First-principles data

osmium in P6_3/mmc, vacancy-mediated Fe diffusion, substitutional on the Os site, paired with V_Os by optB86b-vdW on r2SCAN geometries → local magnetic moment on Fe in the most stable configuration 1.69 μB
the aqueous cleavage of the Ge-Ge bond of Ge(GeH3)3-GeH3 (a cluster model of germanium) by water (helped by NH3), 3 further explicit waters, etchant at 1 mol/L, direct path with no adduct by r2SCAN-D4/SMD//B3LYP-D4 (remark: this method missed its lab check; ωB97M-V's barriers for Ge and SiGe are far above those from measured etch rates) → Gibbs free energy barrier at 25 °C (largest rise from the reactants or any preceding minimum) 128.0 kJ mol⁻¹, log10 of the pseudo-first-order Eyring rate constant per bond in s⁻¹ at 25 °C and 1 mol/L etchant -9.6
Ni(CH2CHCH2)2 adsorbed on Ni/Si-terminated NiSi(111) precovered with 5.2 I per nm², 1.16 nm² cell by RPBE//rev-vdW-DF2 (remark: a rough estimate, and no saddle) → energy for the molecule to squeeze through the adlayer, with the gas-phase molecule as zero 2.31 eV
zinc oxide in P6_3mc, Cu substituting for Zn at a mixed (a+c) threading dislocation, 1/3⟨11-23⟩(1-100) slip system, dislocation line along [0001], lowest-energy core configuration found, 1 defect per 10.4 Å of dislocation length by HSE06 on r2SCAN geometries (remark: the same calculation in r2SCAN missed its lab check in Si; may not be converged with the cell's size) → binding energy to the dislocation (positive = attractive) at a Fermi level 0.14 eV above the VBM 0.86 eV, binding energy to the dislocation (positive = attractive) at a Fermi level 2.45 eV above the VBM 0.86 eV
gaseous MeCN, name: acetonitrile by binary-encounter-Bethe (BEB) theory on G0W0 levels//ωB97X-D3(BJ) (remark: not checked against measurements) → position of the maximum in the electron ionisation cross-section 81 eV
amorphous In-Ga-O with In:Ga = 1:2, In atom (neighbours O at 2.08, 2.16, 2.20 and 2.44 Å; nearest metal Ga at 3.06 Å; 2.11 Å from the defect) with the most spin in its sphere at an O vacancy holding one H (charge 0; as H on metal; the missing O was bonded to 1 In and 2 Ga; nearest metals Ga at 1.7 Å, In at 2.1 Å, Ga at 2.4 Å, In at 3.0 Å and Ga at 3.6 Å) by r²SCAN (remark: a learned potential made the glass; it may ionize in a larger cell; this form is never the stable one in HSE06) → s-projected atomic spin population (PAW sphere) 0.183 electrons, p component of the local spin magnetization in the PAW sphere 0.074 electrons, d-projected spin population within the atomic PAW sphere -0.002 electrons
a single Sn adatom at a close-packed step of Ta(110) by transition-state theory on PBEsol (remark: the same calculation in r2SCAN+rVV10 missed its lab check on barriers) → rate constant k(25 °C) per path for terrace hops 7.8e+07 s⁻¹, rate constant k(100 °C) per path for terrace hops 5.6e+08 s⁻¹, rate constant k(250 °C) per path for terrace hops 5.2e+09 s⁻¹, rate constant k(400 °C) per path for terrace hops 1.8e+10 s⁻¹
HfZrO4 in Pc, W on Hf's site, polar orthorhombic phase, Hf and Zr in alternate (001) planes, charge -2, spin 1, about C1 symmetry, nucleus: O with 1 Hf at 2.10 Å, 1 W at 2.10 Å and 2 Zr at 2.14 to 2.20 Å, 2.1 Å from the atom with the most spin by HSE06 (remark: this charge is never the stable one) → smallest-magnitude principal value of the ¹⁷O hyperfine tensor -0.70 MHz, ¹⁷O A-tensor eigenvalue of intermediate magnitude -1.68 MHz, ¹⁷O principal hyperfine coupling constant (largest in magnitude) 5.94 MHz, core contribution to the ¹⁷O Fermi contact term 0.81 MHz
the gas-phase reaction NiCl2(NCMe) → NiCl2 + MeCN, NCMe: acetonitrile by a collision-limit estimate on CCSD(T)//PBE0-D3(BJ) (remark: not checked against measurements; the program warned about an electronic state) → common logarithm of an upper bound on the high-pressure-limit rate constant in s⁻¹ at 200 °C 5.9, common logarithm of an upper bound on the high-pressure-limit rate constant in s⁻¹ at 300 °C 7.6, common logarithm of an upper bound on the high-pressure-limit rate constant in s⁻¹ at 400 °C 8.9
aqueous cleavage of the Ge-O bond of Ge(GeH3)2(OH)-OGeH3 (a cluster model of germanium's native oxide) by water, adduct-free direct route in pure H₂O, 3 explicit waters in addition to the reactants by ωB97M-V/SMD//B3LYP-D4 (remark: this method missed its lab check) → gas-phase electronic energy term in the Gibbs free energy barrier ΔG‡ at 25 °C 46.0 kJ mol⁻¹, continuum solvation component of the Gibbs free energy barrier at 25 °C 4.7 kJ mol⁻¹, ZPE contribution to ΔG‡ at 25 °C -7.8 kJ mol⁻¹, thermal enthalpy part of the Gibbs energy barrier at 25 °C -3.7 kJ mol⁻¹, entropy correction (-TΔS) to the Gibbs activation energy at 25 °C 55.5 kJ mol⁻¹
Hf0.5Zr0.5O2 (orthorhombic, (100) orientation) on SiO2 (amorphous), Si atom (bonded to 3 O at 1.61 to 1.65 Å and 1 Si at 2.38 Å; 1.4 Å from the defect's centre; 5.1 Å into the amorphous SiO2 from the interface) at an O vacancy (charge 0; 5.7 Å into the amorphous SiO2 from the interface) in a stack by r2SCAN ΔSCF on HSE06 geometries (remark: atoms' shifts narrowly missed their lab check; one small model of the interface; the alloy is an ordered stand-in; the frozen core made Si's shifts 12% too large in test molecules) → Si 2p binding energy shift relative to the average inside the defect-free amorphous SiO2 -0.93 eV
rock salt lead selenide in Fm-3m, K_i, dopant-favourable growth limit, μ_K − μ_K(elemental) = -1.45 eV by r2SCAN+rVV10 with HSE06 band edges (remark: a lower state may be missing; the guest may have taken a host atom's site; not checked against measurements) → defect formation energy of the +1 charge state for E_F at the valence band edge 1.58 eV, formation energy ΔE_f with the Fermi level at the center of the bandgap 1.94 eV
m-hafnium oxide, Zr_Hf–Cu_i center, charge -1, atom: O with 1 Cu at 2.02 Å, 2 Hf at 2.08 to 2.15 Å, 1 Zr at 2.17 Å and 1 O at 2.55 Å, 2.0 Å from the defect by HSE06 ΔSCF on r2SCAN geometries (remark: such values missed their lab check) → oxygen 1s core-electron binding energy minus its value at the same site in the defect-free lattice -0.43 eV, ΔE_B(O 1s) relative to the perfect-crystal O site average -0.69 eV
threefold-coordinated C atom with one dangling bond and three Si neighbours, near the interface between Al2O3 and 4H-SiC(0001), 0.9 Å into the 4H-SiC from interface 2, the C face, (000-1), of 4H-SiC against Al2O3, total charge 0, reaction: C-H + H′2 → C-H′ + HH′ by r²SCAN (remark: one path at one site in one model; only H's modes are counted; the same calculation in HSE06 missed its lab check) → ΔZPE of the forward barrier for H -0.129 eV, ZPE(TS) − ZPE(initial state), D isotope -0.091 eV, ΔZPE of the reverse barrier with hydrogen -0.130 eV, change in reverse barrier height due to zero-point energy, D case -0.092 eV, zero-point energy contribution to ΔE of reaction, with hydrogen 0.001 eV, difference in zero-point energy between products and reactants, with deuterium 0.001 eV
the aqueous cleavage of the Si-Si bond of SiF3-SiH2SiH3 (a cluster model of silicon) by HF2⁻, 3 further explicit waters, etchant at 1 mol/L, associative path by PBE0-D3(BJ)/SMD//B3LYP-D4 (remark: this method missed its lab check; the change with temperature is unreliable) → log10 of the pseudo-first-order Eyring rate constant per bond in s⁻¹ at 80 °C and 1 mol/L etchant 3.8
Ti3SiC2 in P63/mmc, Zr on Ti's site, the lowest of the inequivalent sites by RPBE on r2SCAN geometries (remark: not checked against measurements) → Zr impurity formation energy, referenced to bulk Zr and bulk Ti 0.31 eV
amorphous In-Ga-O with In:Ga = 2:1, O atom (bonded to 2 In and 2 Ga; to 3 In and 2 Ga without the defect; 3.24 Å from the defect) at an O vacancy holding two H (charge 0; as two H on metals; the missing O was bonded to 2 In and 2 Ga; nearest metals Ga at 2.0 Å, Ga at 2.0 Å, In at 2.6 Å, In at 2.6 Å and Ga at 3.5 Å) by LAK on r2SCAN geometries (remark: such values missed their lab check; a learned potential made the glass; the sign means little, as η is near 1) → ¹⁷O C_Q 2.48 MHz
cubic gallium arsenide, Mg_Ga–N_As center, charge -1, C3v symmetry, local vibrational mode: the highest of 3, 2-fold degenerate by r²SCAN → proportion of the vibrational mode's kinetic energy localised on the nitrogen of the defect 0.94
RuTi in Pm-3m, In_Ti by PBEsol on r2SCAN geometries (remark: not checked against measurements) → In impurity formation energy, referenced to bulk In and bulk Ti 1.28 eV
Ga7AlAs8 in F-43m, N_As, site 16e of an ordered alloy, neighbours 1×Al and 3×Ga, ⟨d⟩ = 2.45 Å by DD-RSH-CAM → sole stable charge state 0.00 e
intermediate of the gas-phase ligand exchange Ru(CH2CHCH2)2(cod) + BH3 → RuH(CH2CHCH2)(cod) + BH2CH2CHCH2, singlet, with both the old and the new bonds; cod: 1,5-cyclooctadiene by PBE0-D3(BJ)//ωB97X-D3(BJ) (remark: not checked against measurements) → enthalpy at 298 K with respect to the infinitely separated reactants -94.8 kJ mol⁻¹
Sr/Sn co-doped rocksalt GaN with 4.17% Sr and 4.17% Sn on the cation sites, zero external stress, random alloy modelled by one Ga44Sr2Sn2N48 SQS by r2SCAN+rVV10 → CN_eff(Ga) 5.7, mean interatomic distance from Ga to its bonded neighbors 2.111 Å, CN_eff(Sn) 6.0, mean interatomic distance from Sn to its bonded neighbors 2.173 Å, CN_eff(Sr) 6.0, mean interatomic distance from Sr to its bonded neighbors 2.389 Å
TaBr(ad) → Ta(ad) + Br(ad) on the Si-terminated TaSi2(10-12) slab pre-dosed with 3.9 Cl per nm², A = 1.53 nm² by r2SCAN+rVV10//rev-vdW-DF2 (remark: this method puts whole depositions too far uphill; the layer rearranges into a higher form than its reference, and a lower one may exist; an adsorbed state may be short-lived) → ΔE_rxn (species adsorbed separately) 1.48 eV
interfacial In at coincident Cu(001)/TiN(001), site of lowest segregation energy, one solute atom per 0.83 nm², near-coincidence match of 13:9 surface cells, in-plane rotation 33.7°, misfit accommodated by straining TiN 1.5% and 1.5% by r²SCAN (remark: an idealized interface, with no sites tried inside the TiN) → closest In-Cu separation at the solute atom 2.59 Å, Bader charge of the In solute 0.47 e, Voronoi atomic volume of segregated In 14.7 Å^3
amorphous Ga-Zn-O with Ga:Zn = 1:1, Ga atom (with a share of the trapped electrons; neighbours O at 1.81, 1.86 and 1.88 Å; nearest metal Zn at 2.60 Å; 1.24 Å from the defect) at an O vacancy (charge 0; the missing O was bonded to 2 Ga and 1 Zn; nearest metals Ga at 1.2 Å, Ga at 1.6 Å, Zn at 2.1 Å, Zn at 2.8 Å and Ga at 3.2 Å) by r²SCAN (remark: not checked against measurements; a learned potential made the glass; with the core hole its sign may differ) → initial-state Ga 1s core-level binding energy shift relative to the Ga average in the defect-free film 0.08 eV, Ga 1s binding energy shift in the initial-state approximation, relative to the same atom without the defect 0.25 eV
heavily bismuth-doped AlN (P63mc, 2.78% of the nitrogen replaced, 1.3×10²¹ dopant atoms/cm³), neutral dopants on a regular lattice, r2SCAN cell of the dopant-free crystal, SOC off by HSE06 on r2SCAN geometries (remark: this method missed its lab check; other states lie between the host-like edges) → computed energy gap change due to doping, between the band edges of host character 0.044 eV
amorphous 1:3:6 indium-gallium-zinc oxide, O atom (bonded to 2 Ga; to 2 Ga and 1 Zn without the defect; 1.68 Å from the defect) at interstitial H (charge -1; as a hydroxyl; nearest metals Zn at 2.4 Å, Zn at 2.4 Å, Ga at 2.6 Å, In at 2.7 Å and Ga at 3.0 Å) by r²SCAN (remark: such values missed their lab check; a learned potential made the glass; metals trap two of the electrons, and in HSE06 such forms are almost never as stable as charge +1; includes a lasting rearrangement of the glass) → ¹⁷O C_Q -4.82 MHz, quadrupole asymmetry parameter η 0.71
pristine (-111) facet of m-ZrO2, surface Zr atom (bonded to 6 O, and to Si of the adsorbate; 1.1 Å below the adsorbate-free surface's top heavy atom) beside the adsorbed product of the step SiCl3* → SiCl2* + Cl* (earlier: Si2Cl6 dissociates at its bond to SiCl3; SiCl3 = trichlorosilyl), surface coverage 0.75 nm⁻² by PBEsol ΔSCF on r2SCAN+rVV10 geometries (remark: its lab check passed, but had no case like this; its calibration, in a metal, may not carry over; the product may have lower forms; less sure for a transition metal in a compound) → E_B(Zr 3d5/2) (adsorbate-free surface E_vac = 0, calibrated to one experimental line) 186.01 eV
an O dangling bond (backed by one Si) with added H near the interface of amorphous SiO2 on monolayer MoS2, 0.7 Å into the amorphous SiO2 from interface 2 by HSE06+D3(BJ) (remark: one site in one model; includes a wider rearrangement of the stack; the defect moves or rebonds away from this site; a lower structure may be missing; this method missed its lab check) → binding energy (positive if bound) relative to interstitial H 5.1 Å into the amorphous SiO2 (Fermi level at the VBM of monolayer MoS2) 1.55 eV
AlN(0001), with OH on three in four of the top Al atoms and H2O on the rest, surface O atom (bonded to H and Al; accepting an H bond from O, donating an H bond to Cl; 0.1 Å below the adsorbate-free surface's top heavy atom) beside reacted SiH2Cl2 (split into ClH2Si (on O) and Cl (with no bond to the surface)), coverage 1.00 per nm² by r2SCAN on r2SCAN+rVV10 geometries (remark: the slab has an unscreened polarization field; the surface is metastable, as it has a lower form; other products may be lower) → ground-state partial charge on O from Bader analysis -1.45 e, QTAIM charge of O in the presence of the core hole, including the hole's charge -0.92 e
A1 (fcc) Cu as an ideal crystal, tension normal to (11-1) at 0 K, lateral lattice fixed, no shear, smallest cell so no slip is possible, tensile stress positive by PBEsol → normal stress σ_n (ε = 30%) 24.2 GPa, normal stress σ_n (ε = 33%) 22.8 GPa
amorphous In-Zn-O with In:Zn = 1:3, O atom (bonded to 1 In and 3 Zn; 2.91 Å from the defect) at an O vacancy with one H 2.5 Å away (charge -1; as H on metal; the missing O was bonded to 1 In and 3 Zn; the metals nearest to the vacant site are Zn at 1.5 Å, Zn at 1.7 Å, In at 2.1 Å, Zn at 2.1 Å and Zn at 3.1 Å) by r²SCAN (remark: not checked against measurements; a learned potential made the glass; it may ionize in a larger cell; metals trap two of the electrons, and in HSE06 such forms are almost never as stable as charge +1; without the cell's charged background, about 0.2 eV higher per unit of positive charge; with the core hole its sign may differ) → initial-state O 1s core-level binding energy shift relative to the O average in the defect-free film -0.04 eV, O 1s binding energy shift in the initial-state approximation, relative to the same atom without the defect 0.08 eV